DFT results

| crystal | symmetry | system | method | remark | result | observed |
|---|---|---|---|---|---|---|
| MnPS3 | C2/m | uniaxial [010] strain of -1.5% | rev-vdW-DF2 | - | longest distance from P to its first shell of neighbours 2.212 Å; mean transverse strain 0.351 % | - |
| IrBC | P6_3mc | - | optB86b-vdW | doubtful: it includes the strain energy of another functional's geometry | energy of formation 0.38 eV/atom | - |
| In2GaAlN4 | Pm | +3.6% shear strain between [001] and [010] | HSE06@PBE | - | theoretical band gap 1.81 eV | - |
| NbWO4 | P-6m2 | +0.5% isotropic strain within the (0001) plane | PBE+D3(BJ) | - | volume 12.0 Å³/atom | - |
| TiSi3C4 | P3m1 | -1.5% uniaxial strain along [11-20] | GFN1-xTB (tight binding) | - | hole mass (harmonic mean over directions) 1.302 m_e; energy relative to the unstrained cell 2.396 meV/atom; uniaxial stress, positive in tension -4.518 GPa | - |
| Pb2SnTiO6 | R3m | +1.6% strain along [0001], no Poisson relaxation | DFT (LDA) | - | mean electron mass 1.01 m_e | - |
| ordered In0.5Al0.5N | P3m1 | uniaxial [0001] strain of +0.5% | GW (G₀W₀@PBE) | - | theoretical band gap 1.74 eV | In0.5Al0.5N (alloy, wurtzite, P63mc): optical gap 2.56 eV (film, sputtered on sapphire, degenerate n-type 10^20-10^21 cm-3, Burstein-Moss shifted) |
| Co7FeNi8 | Fmmm | - | DFT-PBE | - | density 8.877 g/cm³; mean distance to the nearest neighbour 2.459 Å; lattice constant a 4.940 Å; lattice constant b 9.865 Å; lattice constant c 14.40 Å; mean distance from the Co site to its 14 nearest neighbours 2.635 Å | - |
| Sr2PbSn3O9 | P4/mmm | at 4.5 GPa | DFT-PBEsol | - | volume 13.1 Å³/atom | - |
| Ti4CrFe2Ir | R3m | - | DFT-PBEsol | - | theoretical band gap 0.00 eV | - |
| NaMn2InTe4 | I-42m | - | DFT-PBE | - | volume 34.7 Å³/atom | - |
| AuAg2Cu3 | Fmm2 | - | LAK | doubtful: it includes the strain energy of another functional's geometry | energy of formation 0.30 eV/atom | - |